Calculated properties

[HSE] AlSr (R-3m, no. 166), (11-20) facet, film thickness 8.9 Å (remark: doubtful: it includes the strain energy of another functional's geometry): surface energy γ = 0.72 J m-2
[optB88-vdW] Ca5Ga (P4/mmm), (101) surface, 10.9 Å film (remark: doubtful: it includes the strain energy of another functional's geometry): surface energy γ = 0.86 J m-2
[r²SCAN+rVV10] CuMgNaF6 (P312, no. 149), (11-20) facet, film thickness 5.1 Å (remark: doubtful: the run may have ended in a false, metastable or unconverged electronic or spin state): surface energy γ = 0.92 J m-2
[r²SCAN+SOC] SrLa7 (Immm), (010) surface, 11.4 Å film (remark: doubtful: it includes the strain energy of another functional's geometry): surface energy γ = 0.74 J m-2